Formula	Case	Method	Remark	Electric quadrupole coupling constant C_Q of the O-17 nucleus [MHz]	Quadrupolar asymmetry parameter ηQ
InGaZnO4 (amorphous, low density, 5.24 g/cm³)	O atom (bonded to 1 In, 1 Ga and 1 Zn; 3.48 Å from the defect) at an O vacancy holding one H (charge +1; as H on metal; the missing O was bonded to 2 Ga and 2 Zn; nearest metals Ga at 1.8 Å, Ga at 1.9 Å, Zn at 2.6 Å, Zn at 3.3 Å and Zn at 3.6 Å)	DFT-r2SCAN	such values missed their lab check; a learned potential made the glass	4.95	0.27